BaCdAsH (P4/nmm), (102) surface by HSE06, as a correction to r²SCAN+rVV10 -> ionisation energy by HSE06 3.91 eV, electron affinity by HSE06 at the most stable face 2.60 eV
BaZrTe3 (Pnma), (101) surface by r²SCAN+rVV10 -> surface energy 0.45 J/m2
orthorhombic Mg2CdZnS4 (Pmn21), neutral Zn vacancy, zinc-rich environment by r²SCAN+rVV10 -> formation energy 4.92 eV
orthorhombic HfPdAu2 (Pmmn) by r2SCAN meta-GGA -> density 16.36 g/cm³, energy above competing phases -14 meV/atom, cohesive energy 4.98 eV/atom, states at Fermi level 0.39 per eV per atom
tetragonal AgInSnSe4 (I-4) by r2SCAN meta-GGA -> shear modulus 15 GPa, Young's modulus 37 GPa
orthorhombic Ba2Rh3 (Cmce) by r2SCAN meta-GGA -> density 7.94 g/cm³, energy above competing phases -22 meV/atom, cohesive energy 4.28 eV/atom, states at Fermi level 0.58 per eV per atom
Sr16Ru15O48 (P-1) by r2SCAN meta-GGA -> density 6.31 g/cm³, energy above competing phases 12 meV/atom, cohesive energy 5.34 eV/atom, states at Fermi level 0.18 per eV per atom
orthorhombic ScWB4 (Pbam) by r2SCAN meta-GGA -> formation energy -0.61 eV/atom
A15 Nb3Si (Pm-3n), dilute Sb impurity by r2SCAN meta-GGA -> heat of solution of Sb -1.68 eV, heat of solution of Sb at saturation -0.23 eV, change of volume by one atom of Sb 8.1 Å³
tetragonal LiAgGa2S4 (I-4) by r²SCAN+rVV10 -> calculated band gap 2.56 eV
orthorhombic Dy2AgO4 (Cmce) by r²SCAN+rVV10 -> density 8.80 g/cm³, energy above competing phases 11 meV/atom
cubic RuTe2 (110) (Pa-3) by r2SCAN meta-GGA -> surface energy 1.17 J/m2
tetragonal Zr2N (P42/mnm) by DFT (PBEsol) -> bulk modulus 188 GPa
Ni5Al3 (Cmmm) by r2SCAN meta-GGA -> spin polarisation of the current, negative for the minority spin 0.00 %, lowest plasma frequency of any direction 3.38 eV, highest plasma frequency of any direction 4.52 eV, resistivity times mean free path 12.6 10⁻¹⁶ Ω m², resistivity times mean free path, along the best axis 10.7 10⁻¹⁶ Ω m², resistivity times mean free path, along the worst axis 18.6 10⁻¹⁶ Ω m²
monoclinic Ba3HoCr4(PO4)8 (C2) by r²SCAN+U (remark: 4f levels left out) -> calculated band gap 0.11 eV
BaBi2O4 (C2/m), interstitial Cu by the study of a defect (r²SCAN+rVV10, against HSE06's band edges) -> defect's formation energy in mid-gap, under the growth that favours it 0.91 eV, mid-gap cost of interstitial Cu from its element 0.91 eV